DFT results

Q: What does r²SCAN give for Li3Sr2CuSi2O8 in P21212?
A: The G is 52 GPa and the elastic modulus (E) is 132 GPa.

Task: estimate the GGA-PBEsol result for ScCuSb (scandium copper antimonide) in F4̄3m, #216 (compare: mixture).
Answer: volume V from the PBE functional revised for solids (PBEsol) 19.30 A^3/atom and PBEsol formation enthalpy ΔH_f at 0 K -0.538 eV/atom

Q: What does HSE06, on r²SCAN+rVV10's cells give for NbReO₆ (niobium rhenium oxide) in P1̄, #2?
A: The HSE06 hydrostatic gap deformation potential ∂E_g/∂ln V is 0.94 eV and the HSE06 bandgap pressure coefficient dE_g/dP is -20.5 meV per GPa.

Task: estimate the r²SCAN+rVV10 result for Sc₃RuBr₄ (scandium ruthenium bromide) in I4/m, #87.
Answer: mean atomic volume 28.4 A^3/atom

Q: What does r²SCAN give for Ti6GaC5Sb in P21/m?
A: The formation energy from the elements is -0.87 eV/atom.

Task: estimate the r²SCAN+rVV10 result for BiSbO₃(SeO₄) in P3̄, #147.
Answer: formation energy from the elements -1.16 eV/atom

Q: What does r²SCAN give for the (101) face of TlHf₂S₄ (thallium hafnium sulfide) in Pnma, #62?
A: The surface energy is 0.43 J/m².

Task: estimate the r²SCAN+rVV10 result for the (101̄4) face of YGaF₆ (yttrium gallium fluoride) in R3̄, #148.
Answer: surface energy 1.04 J/m²

Q: What does r²SCAN+rVV10 give for MnCr₂O₅ (manganese chromium oxide) in Cmcm, #63?
A: The mean atomic volume is 10.4 A^3/atom.

Q: What does r²SCAN give for a neutral oxygen vacancy (VO) in TiGeO₄ in Pmn2₁, #31?
A: The net moment change per monovacancy (ΔM_vac) is 0.00 Bohr magnetons.

Task: estimate the r²SCAN+rVV10 result for La3ZnGaSeS6 in P63.
Answer: bulk elastic modulus 62 GPa

Measurements on Ir (fcc, Fm-3m) find a shear modulus of 210 GPa (293 K) and a Young's modulus of 528 GPa (293 K).
Q: What does r²SCAN give for Ir in P6₃/mmc, #194?
A: The G is 209 GPa and the elastic modulus (E) is 529 GPa.

Q: What does r²SCAN+U give for CaNiMnO₄ (calcium nickel manganese oxide) in Pmc2₁, #26?
A: The mean atomic volume is 10.1 A^3/atom.

Q: What does GGA-PBEsol give for UZrN₂ (uranium zirconium nitride) in R3̄m, #166?
A: The G is 116 GPa and the elastic modulus (E) is 299 GPa.

Q: What does r²SCAN give for a neutral platinum vacancy (VPt) in intermetallic Li₂ThPt₃ in P6/mmm, #191?
A: The net moment change per monovacancy (ΔM_vac) is 0.00 Bohr magnetons.

Q: What does r²SCAN+rVV10 give for Zn₃MoO₆ (zinc molybdenum oxide) in P4̄2₁m, #113?
A: The formation energy from the elements is -1.81 eV/atom.